DFT results

compound  symmetry  case  theory  result  measured
SnGeSiO6  P2  -  DFT-PBEsol  calculated bandgap 2.90 eV  -
Tl2Cs2I3Cl3  R3m  (0001) biaxial strain, ε = -0.5%  SevenNet-l3i5 (machine-learned potential)  E_strain 0.124 meV/atom; half-trace of the in-plane stress tensor (compression negative) -0.086 GPa  -
Zn4S2SeTe  P3m1  P3m1 order with 30% unlike pairs  DFT-PBE  E_rel (reference: P3m1 ordering, 20% unlike pairs) 0.434 meV/atom  -
In6P5As  C222  (001) biaxial strain, ε = -2.4%  DFT-PBEsol  average electron effective mass 0.04 m_e  -
NiPd  R-3m  -  MACE-MPA-0 (machine-learned potential)  formation energy 0.07 eV/atom  -
rock-salt lead monoselenide  -  +3% strain applied along the [110] axis  r2SCAN+rVV10  E_strain 4.538 meV/atom; uniaxial tensile stress (negative in compression) 1.700 GPa  -
Nb7Ti  P2/m  at the lattice parameters of TiMo7  DFT-r2SCAN  calculated bandgap 0.00 eV  unstrained Nb0.875Ti0.125 (alloy, Im-3m): band gap 0 eV (a metal, no gap)
monoclinic hafnium(IV) oxide  P2_1/c  -  DFT-PBEsol  average electron effective mass 1.25 m_e  -